Simulation summary

[PBE+D3(BJ)] TaWSe4 [Pmmn]: volume per atom = 20.6 Å^3/atom